Calculations on orthorhombic ZrSi$_6$ in Cmcm with r2SCAN yield an atomic volume of 19.4 A^3/atom. Calculations on monoclinic Cu$_2$RuCa$_3$ in P2$_1$/m with r2SCAN yield an atomic volume of 25.2 A^3/atom.